| Crystal | Case | Functional | Remark | Result |
|---|---|---|---|---|
| TaC(100)-supported Nb_6 cluster (bare support) | lowest heaped or upright form | r²SCAN+rVV10 | - | shortest Nb-Nb internuclear distance in the cluster 2.47 Å; nearest-neighbor distance to a surface C atom 2.05 Å; cluster charge by Bader (QTAIM) partitioning 1.79 e; cluster-projected net spin moment, Hirshfeld scheme 0.7 μ_B; E_adh (vs. isolated cluster at its as-adsorbed geometry, positive if bound) 19.61 eV |
| a 5-atom Nb cluster on bare RuAl(110) | lowest heaped or upright form | GGA-PBEsol | - | shortest Nb-Nb internuclear distance in the cluster 2.62 Å; nearest-neighbor distance to a surface Ru atom 2.48 Å; cluster charge by Bader (QTAIM) partitioning 1.11 e; cluster-projected net spin moment, Hirshfeld scheme 0.0 μ_B; E_adh (vs. isolated cluster at its as-adsorbed geometry, positive if bound) 17.18 eV |
| Nb_3/β-Si3N4(0001) (bare surface) | lowest flat-lying form | r²SCAN+rVV10 | the surface is metastable, as it has a lower form | shortest Nb-Nb internuclear distance in the cluster 2.43 Å; nearest-neighbor distance to a surface N atom 1.95 Å; cluster charge by Bader (QTAIM) partitioning 3.27 e; cluster-projected net spin moment, Hirshfeld scheme 1.6 μ_B; E_adh (vs. isolated cluster at its as-adsorbed geometry, positive if bound) 15.67 eV |